Crystal  Symmetry  Method  Remark  net magnetization [μB/atom]
PdLu2O4  Cmce, no. 64  r2SCAN  -  0.0
AgCdGaTe3  Cm  r2SCAN  -  0.0
GeAs4Te7  P-3m1, no. 164  vdW-DF3-opt2  -  0.0
Ti4ZnN2  P63/mmc  r2SCAN  the magnetic order is undecided  0.1
ZnCa4O5  R-3m, no. 166  HSEsol  -  0.0
Ru4Bi3YO14  R-3m, no. 166  r2SCAN  the magnetic order is undecided  0.0
Ag3CsSe2  C2/m, no. 12  r2SCAN+rVV10  -  0.0
Sn2Zr4CN  Pmma, no. 51  r2SCAN  -  0.0
Nb3S5  P1, no. 1  r2SCAN  -  0.0
In8As7P  F-43m  r2SCANh  -  0.0
W2Zn2Li2O9  P-3c1, no. 165  r2SCAN  -  0.0
HgMg4S5  Cmc2_1, no. 36  r2SCAN+rVV10  -  0.0
Ba2GeSi3O10  P21  r2SCAN+rVV10  -  0.0
LiSnSe2  R-3m  HSE06  -  0.0
MoAl24Y7O48  C2, no. 5  r2SCAN  the magnetic order is undecided  0.0
cubic spinel zinc indate  -  r2SCANh  -  0.0
Hf3As  C2/c, no. 15  r2SCAN  -  0.0
Ga2Rh5Y3  R-3m, no. 166  r2SCAN  -  0.0
GaCu3S4  I-42m, no. 121  r2SCAN+rVV10  -  0.0
Ga2BaAs2  P2_1/c, no. 14  HSE06  -  0.0
ZrLaSb  I4/mmm, no. 139  r2SCAN  -  0.0
D022 Ga3Nb  -  r2SCAN  -  0.0
Ti4AlTe8  F-43m, no. 216  r2SCAN+rVV10  -  0.0
Zn24V15SbO64  Cm  r2SCAN  -  0.0
Ca3Cu12CdSn16O48  Fm-3  HSE06  the magnetic order is undecided  0.1
Ni4Cu5  I4/mmm  r2SCAN+rVV10  -  0.0
Heusler InZrCu2  -  r2SCAN  -  0.0
Sr4Bi6O19  I23  r2SCAN  -  0.0
LuCuO2  R-3m  HSE06  -  0.0
Pt2SrO4  I4_1/a, no. 88  r2SCAN  -  0.0
Ag32ZrY31  Im-3m, no. 229  r2SCAN  -  0.0
Zr8Hf7PdO32  P1, no. 1  r2SCAN  -  0.0